First-principles data

anatase TiO2 supercell of 8 formula units with 1 V substituting for Ti and 1 N for O, lowest arrangement found, stress-free, space group Cm by r2SCAN+rVV10 (remark: not checked against measurements) → ECoN(V) 4.5, maximum vanadium offset with respect to its site in the ideal structure 0.28 Å, maximum oxygen offset with respect to its site in the ideal structure 0.06 Å, maximum nitrogen offset with respect to its site in the ideal structure 0.14 Å
clean TiN(100) surface, reaction Ru(tmm)(CO)3 → Ru(tmm)(CO)2* + CO* (Ru(tmm)(CO)3 = tricarbonyl(trimethylenemethane)ruthenium), 1.16 nm² cell, gas at 10 Pa by transition-state theory on optB88-vdW//r2SCAN+rVV10 (remark: r2SCAN+rVV10 missed its lab check on sticking probabilities; the product can fall back, so it assumes a further step that takes 1 s) → base-10 logarithm of the per-site net rate in s⁻¹ at 150 °C, assuming no competing reactions 2.3, base-10 logarithm of the per-site net rate in s⁻¹ at 250 °C, assuming no competing reactions -0.7, base-10 logarithm of the per-site net rate in s⁻¹ at 350 °C, assuming no competing reactions -2.7, base-10 logarithm of the per-site net rate in s⁻¹ at 450 °C, assuming no competing reactions -4.2
SiMe3Cl adsorbed on amorphous Al2O3 with 7.2 OH per nm², coverage 0.90 per nm², reacted: split into SiC3H9 (on O) and Cl (unbound), 1 Si-Cl bond opened by r2SCAN+rVV10 (remark: not checked against measurements; one small patch, and a learned potential made the glass; the surface is metastable, as it has a lower form; other products may be lower) → reactive adsorption energy relative to the gas-phase molecule (negative = exothermic) -1.61 eV
gas-phase dissociative ionization e⁻ + SiCl3(Me-amd) → SiCl2(Me-amd)⁺ + Cl + 2 e⁻, Me-amd: N,N'-dimethylacetamidinato by PBE0-D3(BJ)//ωB97X-D3(BJ) (remark: not checked against measurements) → thermochemical threshold E_th(0 K) 9.43 eV
amorphous In-Ga-Zn oxide (In:Ga:Zn = 1:2:1), O atom (bonded to 1 In and 2 Ga; 3.79 Å from the defect) at an O vacancy (charge 0; the missing O was bonded to 2 Ga and 1 Zn; nearest metals Zn at 1.6 Å, Ga at 1.6 Å, Ga at 1.6 Å, Ga at 3.1 Å and Ga at 3.3 Å) by LAK on r2SCAN geometries (remark: such values missed their lab check; a learned potential made the glass) → electric quadrupole coupling constant C_Q of the O-17 nucleus 6.08 MHz
gas-phase reaction W(OH)5 → W(OH)4 + OH by ωB97M(2)//PBE0-D3(BJ) (remark: not checked against measurements) → bond dissociation enthalpy at 298 K 397.2 kJ/mol
YAG (Y3Al5O12) (Ia-3d), B on Y's site by DD-RSH-CAM → B–O nearest-neighbour bond length for charge 0 1.37 Å, magnitude of the B displacement from its lattice site for defect charge 0 1.59 Å, B–O nearest-neighbour bond length for charge -2 1.40 Å, magnitude of the B displacement from its lattice site for defect charge -2 1.61 Å
Br2 adsorbed on bare RuAl(110), coverage 1.00 per nm², reacted: split into 2 × Br (on Ru), 1 Br-Br bond opened by r2SCAN+rVV10 → nonlocal dispersion contribution to the adsorption energy -0.36 eV